- Ag3ScAs2O7N [Cm], well-separated dopants: evGW0@r²SCAN (remark: doubtful) calculated largest eigenvalue gap in the neighborhood of the Fermi level 1.555 eV, calculated occupied-unoccupied gap 1.555 eV